First-principles data

Crystal  Space group  Functional  E_form [eV per atom]
LiScMg7Zn  P4/nmm  r2SCAN  -0.04
Sn3O2F2  P21/c  r²SCAN+rVV10  -1.85